Calculated properties

crystal & space group & system & functional & calculated smallest direct gap [eV] \\
\hline
Rb$_{2}$SrCd$_{2}$S$_{4}$ & C2/m & +2% biaxial strain in the (001) plane, other dimensions held & HSE & 2.685 \\